- Pt5SSe6Te3 [P3m1, no. 156], ε_biax = +1% in the (0001) plane: r²SCAN+D3(BJ) density of states within about 0.4 eV of the Fermi level 0.320 states/eV per atom, energy relative to the unstrained cell 2.109 meV/atom, mean in-plane stress, positive in tension 1.254 GPa
- Cu3PTe4 [I-42m], +2% biaxial strain in the (100) plane, other dimensions held: DFT-r2SCAN density of states within about 0.2 eV of the Fermi level 0.186 states/eV per atom, energy relative to the unstrained cell 7.413 meV/atom, mean in-plane stress, positive in tension 2.327 GPa